PBE+D3(BJ) gives delafossite CuInO₂(101̄0) surface (5.8 Å slab) a work function of 5.53 eV.

PET-MAD-S 1.6 (machine-learned potential) predicts that a neutral Ga interstitial (Gaᵢ) in ordered PtIn₁.₅Ga₀.₅ (space group P4̄m2) (24-atom supercell, referenced to the pure elements) has a defect formation energy of 1.19 eV.

GGA-PBE gives a neutral Si-on-Pt antisite (Si_Pt) in PtSi₄ (space group P4/nbm) (Si-rich limit, 40-atom supercell) (remark: doubtful) a defect formation energy of 2.64 eV.

GGA-PBEsol predicts that α-BiFeO₃ (remark: not the ground state) has a largest spin moment on one atom of 3.560 μB. In the lab, it shows an ordered moment of 3.75 μB (R3c, for Fe).

PET-OMat-S (machine-learned potential) gives a Ga substitutional on Ge (Ga_Ge) (site 2 of 4) in ordered Ge₀.₄Si₀.₆ (space group Imm2) (1 of 12 replaced) a substitution energy of 0.30 eV.

GGA-PBE gives the (010) surface of orthorhombic MgSiN2 (space group Pna21) (13.0 Å film) an ionization potential of 5.46 eV.

HSE06@PBE predicts that ZrPtS2Se2 (space group Pm) has a computed band gap of 0.77 eV.

HSE predicts that CdZnSn₂O₆ (space group R3) has a computed band gap of 2.69 eV.